Computed values

Calculations on Na1 Rb1 Se1 (space group P4/nmm, tetragonal) with r2SCAN+rVV10 shifted to the HSE06 gap yield a n_⊥c (λ = 589 nm) of 2.01 and a refractive index along the c axis at 589 nm of 2.04. With r2SCAN+rVV10 shifted to the HSE06 gap, we obtain for C21H15N3O (space group P-1) an index of refraction at 27° to the b-axis for a wavelength of 589 nm of 1.64, a principal index of refraction at λ = 589 nm with vibration direction 23° from c of 2.06 and a refractive index at 589 nm in a direction 32° from the a axis of 2.41. Calculations on Y2ZrS5 (space group Cmcm) with r2SCAN+rVV10 shifted to the HSE06 gap yield an index of refraction along a at a wavelength of 589 nm of 2.54, an index of refraction for b-polarized light (589 nm) of 2.61 and a refractive index along the c axis at 589 nm of 2.70. With r2SCAN+rVV10 shifted to the HSE06 gap, we obtain for Au2 Hg1 Se2 (space group C2/m, monoclinic) a principal index of refraction at λ = 589 nm with vibration direction 27° from c of 3.26, an index of refraction for b-polarized light (589 nm) of 3.26 and a refractive index at 589 nm in a direction 13° from the a axis of 4.24. With r2SCAN+rVV10 shifted to the HSE06 gap, we obtain for Br1 La1 Tl1 (space group P-3m1, trigonal) a n_⊥c (λ = 589 nm) of 4.14 and a refractive index along the c axis at 589 nm of 3.61. With r2SCAN+rVV10 shifted to the HSE06 gap, we obtain for Ba1 Ca1 Te2 (space group P63/mmc, hexagonal) a n_⊥c (λ = 589 nm) of 2.55 and a refractive index along the c axis at 589 nm of 2.71. Calculations on Cs1 H1 P1 S3 (space group Cm, monoclinic) with r2SCAN+rVV10 shifted to the HSE06 gap yield an index of refraction for b-polarized light (589 nm) of 2.10, a refractive index at 589 nm in a direction 39° from the a axis of 2.11 and a principal index of refraction at λ = 589 nm with vibration direction 48° from c of 2.20. With r2SCAN shifted to the HSE06 gap, we obtain for Na2SeF6 (space group P-31m) a n_⊥c (λ = 589 nm) of 1.64 and a refractive index along the c axis at 589 nm of 1.63. Calculations on Mn3 O12 P3 Sr1 (space group Imma, orthorhombic) with r2SCAN+U shifted to the HSE06 gap yield an index of refraction along a at a wavelength of 589 nm of 3.00, an index of refraction for b-polarized light (589 nm) of 1.84 and a refractive index along the c axis at 589 nm of 1.73. Calculations on Ge1 Ir1 Se1 (space group P21, monoclinic) with r2SCAN shifted to the HSE06 gap yield a refractive index at 589 nm in a direction 30° from the a axis of 4.38, a principal index of refraction at λ = 589 nm with vibration direction 54° from c of 4.62 and an index of refraction for b-polarized light (589 nm) of 4.70. Calculations on YCmCl6 (space group C2, monoclinic) with r2SCAN+rVV10 shifted to the HSE06 gap yield a refractive index at 589 nm normal to the ab plane of 1.74, an index of refraction along a at a wavelength of 589 nm of 1.77 and an index of refraction for b-polarized light (589 nm) of 1.78. With r2SCAN+rVV10 shifted to the HSE06 gap, we obtain for C14H13NO2 (space group P-1) a principal index of refraction at λ = 589 nm with vibration direction 40° from c of 1.59, a refractive index at 589 nm in a direction 18° from the a axis of 1.95 and an index of refraction at 41° to the b-axis for a wavelength of 589 nm of 2.16.